Crystal & System & Method & Remark & a$_{iso}$(⁶⁷Zn) [MHz] & Smallest-magnitude principal value of the ⁶⁷Zn hyperfine tensor [MHz] & Intermediate-magnitude ⁶⁷Zn A-tensor principal component [MHz] & Largest-magnitude principal value of the ⁶⁷Zn hyperfine tensor [MHz] \\
\hline
amorphous InGaZnO4 & Zn atom (neighbours O at 1.87, 1.91, 1.94 and 2.09 Å; nearest metal Zn at 3.07 Å; 3.91 Å from the defect) at interstitial H (charge 0; as H on metal; nearest metals Zn at 1.7 Å, Ga at 2.4 Å, In at 2.7 Å, Zn at 2.8 Å and Ga at 2.9 Å) & LAK on r2SCAN geometries & a learned potential made the glass; the structure isn't a minimum in HSE06; the isotropic part lacks core polarization; this form is never the stable one in HSE06 & -4.3 & -1.2 & -4.7 & -7.1 \\
amorphous Ga-Zn oxide (Ga:Zn = 1:5) & Zn atom (neighbours O at 1.94, 1.95, 1.98 and 2.00 Å; nearest metal Zn at 2.70 Å; 4.2 Å from the defect) at an O vacancy (charge +1; the missing O was bonded to 2 Ga and 1 Zn; nearest metals Ga at 1.4 Å, Ga at 1.7 Å, Zn at 2.6 Å, Zn at 3.1 Å and Zn at 3.2 Å) & LAK on r2SCAN geometries & not checked against measurements; a learned potential made the glass; the structure isn't a minimum in HSE06; the isotropic part lacks core polarization; this form is never the stable one in HSE06 & 6.8 & 4.9 & 5.6 & 10.0 \\